First-principles data

| compound | space group | system | method | remark | result |
|---|---|---|---|---|---|
| CsC<sub>2</sub>N<sub>5</sub> | #15 | point defect B<sub>C</sub> (2-fold site), 1 in 8 | r2SCAN+rVV10 | doubtful: it includes the strain energy of another functional's geometry | energy of substitution 1.90 eV |
| Ge11Si | P1 | neutral Si-on-Ge antisite (site 2 of 6), 36-atom cell, Ge-rich | DFT-LDA | doubtful: it includes the strain energy of another functional's geometry | energy of formation -0.10 eV |
| intermetallic TiIr<sub>2</sub>In | #123 | (110) facet, 4.2 Å film | HSE | doubtful: it includes the strain energy of another functional's geometry | γ<sub>surf</sub> 2.07 J/m2 |
| intermetallic Au<sub>2</sub>Ag<sub>7</sub>Ga<sub>2</sub> | #12 | (010) facet, 12.0 Å film | r2SCAN+SOC | - | density of electronic states g(E) within roughly 0.2 eV on either side of the Fermi level 0.328 states/eV per atom |
| magnesium beryllium selenide MgBeSe<sub>2</sub> | #122 | (110) facet, 4.0 Å film | HSE | - | ionization potential (IP) 6.92 eV |
| scandium osmium germanide ScOsGe | #189 | (10-10) facet, 18.0 Å film | r²SCAN | - | work function 4.10 eV |
| CoAg4Al3 | Pmm2 | Pd substituting for Co, 1 in 4 | BEEF-vdW | doubtful: it includes the strain energy of another functional's geometry | energy of substitution -1.25 eV |
| titanium tin tantalum sulfide TiSnTaS<sub>6</sub> | #8 | neutral point defect V<sub>S</sub> (next to 2 Sn and 1 Ti), 27-atom cell | optB88-vdW | - | density of electronic states g(E) within roughly 0.4 eV on either side of the Fermi level 0.283 states/eV per atom |
| intermetallic Ti<sub>4</sub>Mo | #11 | (100) facet, 8.9 Å film | vdW-DF-cx | - | calculated E<sub>g</sub> 0.00 eV |
| In<sub>3</sub>Ga<sub>2</sub>PSb<sub>4</sub> | #160 | point defect Te<sub>Sb</sub> (site 2 of 4), 1 in 16 | r²SCAN | - | unit-cell edge length a 4.458 Å; unit cell dimension c 54.39 Å; average distance from the impurity site to the 4 nearest atoms 2.854 Å; ΔV<sub>atom</sub>/V<sub>atom</sub> 0.930 % |
| cesium potassium zinc arsenide CsKZn<sub>2</sub>As<sub>2</sub> | #164 | (11-20) facet, 4.2 Å film | r²SCAN | - | electron affinity (EA) 1.51 eV |
| Zr2O | P-3m1 | N substituting for O, 1 in 9 | DFT-LDA | - | density of electronic states g(E) within roughly 0.4 eV on either side of the Fermi level 0.453 states/eV per atom |
| scandium zinc bismuth oxide ScZn<sub>2</sub>BiO<sub>6</sub> | #146 | neutral point defect V<sub>Sc</sub>, 40-atom cell, from the pure elements | r²SCAN | - | energy of formation 14.22 eV |
| ZrOTe | P4/nmm | - | mTASK | - | m<sub>h</sub>* (harmonic average over directions) 0.421 m_e |
| intermetallic PtNiCu<sub>3</sub> | #44 | - | MACE-MPA-0 (machine-learned potential) | - | volume 12.6 Å³ per atom |
| Ge<sub>2</sub>STe | #11 | (100) facet, 11.5 Å film | HSEsol+SOC | doubtful: the cells may differ in a second way, such as a distortion that only some of them made, so their differences needn't come from the stated change | calculated E<sub>g</sub> 1.34 eV |
| B7P4AsSb2 | Cm | neutral Li interstitial, 42-atom cell, from the pure elements | BLYP | doubtful: it includes the strain energy of another functional's geometry | energy of formation 1.81 eV |
| L12 Co<sub>3</sub>Pd | - | (111) facet, 8.3 Å film | EAM (force field) | - | γ<sub>surf</sub> 1.78 J/m2 |
| AsS<sub>2</sub> | #5 | nanosheet, 3 layers | optB86b-vdW | - | calculated E<sub>g</sub> 1.93 eV |
| barium silver oxide Ba<sub>2</sub>AgO<sub>3</sub> | #71 | point defect Sb<sub>Ag</sub>, 1 in 5 | mBEEF | doubtful: it includes the strain energy of another functional's geometry | energy of substitution -1.81 eV |
| silver aluminum gallium sulfide Ag<sub>2</sub>AlGaS<sub>4</sub> | #82 | - | r²SCAN | - | m<sub>h</sub>* (harmonic average over directions) 0.758 m_e; G<sub>Hill</sub> 20.56 GPa; E<sub>Hill</sub> 56.19 GPa; excess enthalpy over a mechanical mixture of I-42d AgGaS<sub>2</sub> and I-42d AgAlS<sub>2</sub> 1.334 meV per atom; longitudinal acoustic velocity (polycrystalline average) 4.766 km s⁻¹ |
| RbScGeBr<sub>6</sub> | #149 | (11-20) facet, 3.5 Å film | sX-LDA | - | electron affinity (EA) 3.52 eV |
| strontium magnesium tin nitride SrMg<sub>3</sub>SnN<sub>4</sub> | #8 | neutral point defect V<sub>N</sub> (site 3 of 4), 27-atom cell | r²SCAN | - | mean outward NN displacement Δr around the defect 0.091 Å; maximum host-atom displacement 0.179 Å |
| LuF3 | Pm-3m | neutral Lu interstitial, 32-atom cell, Lu-rich | r²SCAN | - | energy of formation 3.95 eV |